Task: estimate the DFT (PBEsol) result for Ir3Au (space group Cmmm) (using the Pt3Au cell parameters).
Answer: resistivity at 300 K 22.9 μΩ cm

Q: What does DFT (PBEsol) give for GeSi5 (space group Imm2) (+2% axial strain in the [001] direction)?
A: The energy relative to the unstrained cell is 3.004 meV/atom and the uniaxial stress, positive in tension is 2.403 GPa.

Q: What does TM give for ZrRu4Si3 (space group P4/mmm)?
A: The density of states within about 0.2 eV of the Fermi level is 0.192 states/eV per atom.

Q: What does r2SCAN+rVV10 give for BiIn2SbTe6 (space group Pm)?
A: The lowest optical phonon at the zone centre (negative if imaginary) is 33.49 cm⁻¹.

Q: What does PET-OMat-S (machine-learned potential) give for HfZr3Ti2N6 (space group P-3m1) (remark: without LO-TO splitting)?
A: The top optical phonon is 534 cm⁻¹.

Q: What does r2SCAN+D3(BJ)-ATM give for Ca4B2O6BrCl (space group P3m1)?
A: The static permittivity is 12.2.

Task: estimate the DFT-LDA result for cubic titanium(IV) carbide (+2% axial strain in the [111] direction).
Answer: density of states within about 0.2 eV of the Fermi level 0.157 states/eV per atom, mean Fermi velocity 5.312 10⁵ m/s, energy relative to the unstrained cell 5.316 meV/atom and uniaxial stress, positive in tension 9.007 GPa

Q: What does DFT (PBEsol) give for CdHg2ZnTeS3 (space group Amm2)?
A: The volume is 25.7 Å³ per atom.

Q: What does DFT-LDA give for Na2TlInBr4 (space group P2/m) (+3% uniaxial strain along [100])?
A: The energy relative to the unstrained cell is 1.154 meV/atom and the uniaxial stress, positive in tension is 0.482 GPa.

Q: What does HSE03 give for Co8Sn (space group I4/mmm)?
A: The volume is 12.4 Å³ per atom.

Task: estimate the DFT (PBEsol) result for GeSi3 (space group P-4m2) (at 3 GPa).
Answer: volume 20.1 Å³ per atom

Q: What does r2SCAN+SOC give for Na2InScSeS3 (space group Pm)?
A: The volume is 21.3 Å³ per atom.